First-principles data

With r2SCAN meta-GGA, we obtain for Al8 Li8 O18 Ti1 in C2/m a modulus of rigidity (G) of 98 GPa and a Young's modulus of 239 GPa.
Calculations on Ni1 Pt2 Sc1 in P4/mmm with r2SCAN meta-GGA yield a magnetic moment of 0.2 μB per atom.
With G0W0 from r2SCAN (with r2SCAN's spin-orbit coupling added), we obtain for Li2 O4 Te1 in P4₁22 a calculated spin-orbit-corrected G0W0 minimum direct gap of 5.64 eV and a calculated energy difference between the lowest direct and fundamental quasiparticle gaps (G₀W₀ including spin–orbit coupling) of 0.02 eV.
With r2SCAN+rVV10, we obtain for a neutral Sb vacancy in Bi2SbSe3 in P-3m1 (Sb-rich) a ΔEf of 2.1 eV.
With r2SCAN meta-GGA, we obtain for Mg11 S16 V1 Zn4 in I4/mmm a calculated energy band gap of 0.0 eV.
With r2SCAN meta-GGA, we obtain for C1 Mo2 Si3 Zr3 in P6₃/mcm a magnetic moment of 0.0 μB per atom.
With r2SCAN meta-GGA, we obtain for the (112̄0) surface plane of Al3 N4 Ta1 in P3m1 a surface formation energy of 2.1 J m-2.
Calculations on C7 Y4 in P2₁/c with r2SCAN meta-GGA yield a bulk modulus K of 121 GPa.